DFT results

Q: What does HSE06 on r²SCAN+rVV10 geometries give for Pca2₁ Hf$_{0.5}$Zr$_{0.5}$O$_{2}$ with 18.8% Tb on cation sites, compensated by vacancies on 4.69% of O sites (σ = 0, Hf$_{13}$Zr$_{13}$Tb$_{6}$O$_{61}$ SQS (one configuration), homogeneous P reversal through P4_2/nmc) (remark: not checked against measurements; the polar phase is strongly distorted; a more distorted form of the stress-free polar phase is lower; the tetragonal structure is distorted; the reversed state isn't stable)?
A: The barrier to the t-phase is 5.4 meV per formula unit.

Q: What does HSE06 on r²SCAN+rVV10 geometries give for Pca2₁ Hf$_{0.5}$Zr$_{0.5}$O$_{2}$ with 3.12% Ba on cation sites, compensated by vacancies on 1.56% of O sites ((111) film, -2% biaxial strain, Zr$_{16}$Hf$_{15}$BaO$_{63}$ SQS cell, homogeneous polarization switching via the tetragonal phase) (remark: not checked against measurements; the tetragonal structure is distorted; the reversed state isn't stable)?
A: The barrier to the t-phase is 23.4 meV per formula unit.

Q: What does HSE06 on r²SCAN+rVV10 geometries give for polar orthorhombic (Pca21) Hf$_{0.5}$Zr$_{0.5}$O$_{2}$ with Ga on 9.38% of the cation sites and V on 9.38% of the cation sites (σ = 0, Hf$_{13}$Zr$_{13}$Ga$_{3}$V$_{3}$O$_{64}$ SQS (one configuration), homogeneous P reversal through P4_2/nmc) (remark: not checked against measurements; the tetragonal structure is distorted; the reversed state isn't stable)?
A: The barrier to the t-phase is 5.0 meV per formula unit.